We ran r2SCAN+rVV10 on Ba3Ce2UP6 in C2/m and found that its net magnetization is 0.00 μ_B/atom.
When K3MnH5 in I4/mcm is calculated with r2SCAN meta-GGA, the net magnetization is 0.00 μ_B/atom.
When orthorhombic Mn2UNpO8 in Cmmm is calculated with r2SCAN+U, the net magnetization is 0.92 μ_B/atom.
We ran r2SCAN meta-GGA on LaCuGa in P63/mmc and found that its net magnetization is 0.21 μ_B/atom.
When BiCuTeO6 in P2/c is calculated with r2SCAN meta-GGA, the net magnetization is 0.00 μ_B/atom.
We ran r2SCAN+U on Mg2VO3 in Immm and found that its net magnetization is 0.00 μ_B/atom.
When tetragonal YScMg2 in P4/mmm is calculated with r2SCAN meta-GGA, the net magnetization is 0.10 μ_B/atom.
When NiPt14Sb in Cmmm is calculated with r2SCAN meta-GGA, the net magnetization is 0.00 μ_B/atom.
When triclinic C13H18Cl2FeN4O in P1 is calculated with r2SCAN+rVV10, the net magnetization is 0.10 μ_B/atom.
When orthorhombic Cs3F5 in Fdd2 is calculated with r2SCAN meta-GGA, the net magnetization is 0.00 μ_B/atom.
We ran r2SCAN meta-GGA on Th2Mn2Si2C in C2/m and found that its net magnetization is 0.00 μ_B/atom.
When monoclinic Sc3MgNi in P2_1/m is calculated with r2SCAN meta-GGA, the net magnetization is 0.00 μ_B/atom.
We ran r2SCAN meta-GGA on tetragonal Co4Rh3 in I4/mmm and found that its net magnetization is 1.49 μ_B/atom.
We ran r2SCAN meta-GGA on Cs4Pa3Si4O17 in C2/m and found that its net magnetization is 0.04 μ_B/atom.
When orthorhombic nickel tantalate in Pbcn is calculated with r2SCAN+U, the net magnetization is 0.22 μ_B/atom.
When cubic Fr2EuAgBr6 in Fm-3m is calculated with r2SCAN+rVV10, the net magnetization is 0.60 μ_B/atom.
We ran r2SCAN meta-GGA on hexagonal Ce5CuSn3 in P6_3/mcm and found that its net magnetization is 0.78 μ_B/atom.
We ran r2SCAN meta-GGA on Sr2YPtO6 in P21/c and found that its net magnetization is 0.10 μ_B/atom.
We ran r2SCAN+rVV10 on orthorhombic CsZnPuTe3 in Cmcm and found that its net magnetization is 0.83 μ_B/atom.
We ran r2SCAN meta-GGA on orthorhombic MnFeCo2P2 in Pmc2_1 and found that its net magnetization is 0.86 μ_B/atom.
We ran r2SCAN meta-GGA on tetragonal La5Sc4In4 in I4/m and found that its net magnetization is 0.53 μ_B/atom.
When rhombohedral ScMg2Ni9 in R-3m is calculated with r2SCAN meta-GGA, the net magnetization is 0.27 μ_B/atom.
When monoclinic Ni3Pt4Zn2 in C2/m is calculated with r2SCAN meta-GGA, the net magnetization is 0.30 μ_B/atom.
We ran r2SCAN meta-GGA on orthorhombic MgMnAlS4 in Imma and found that its net magnetization is 0.57 μ_B/atom.
When monoclinic Y6NiSe5 in C2/m is calculated with r2SCAN meta-GGA, the net magnetization is 0.00 μ_B/atom.
We ran r2SCAN meta-GGA on orthorhombic Zr2FeP in Amm2 and found that its net magnetization is 0.00 μ_B/atom.
When monoclinic Ca2GaIrO6 in C2/m is calculated with r2SCAN meta-GGA, the net magnetization is 0.00 μ_B/atom.
We ran r2SCAN meta-GGA on monoclinic Fe5Co2 in C2/m and found that its net magnetization is 2.44 μ_B/atom.
We ran r2SCAN+U on triclinic RbMn(CO3)2 in P-1 and found that its net magnetization is 0.00 μ_B/atom.
We ran r2SCAN meta-GGA on tetragonal La2Ni4IrSn3 in P-4m2 and found that its net magnetization is 0.11 μ_B/atom.
When Ra2CoB6O12 in R-3 is calculated with r2SCAN+U, the net magnetization is 0.14 μ_B/atom.
We ran r2SCAN meta-GGA on orthorhombic HfZnAl in Imma and found that its net magnetization is 0.00 μ_B/atom.